Simulation summary

## RbAgC$_2$ (space group #123)
DD-RSH-CAM results
calculated widest gap near the Fermi level: 5.026 eV
calculated gap between filled and empty levels: 5.026 eV

## MnHfF$_6$ (space group #225), yttrium replacing hafnium (YHf), substituted fraction x = 1/4
r²SCAN results
calculated widest gap near the Fermi level: 3.161 eV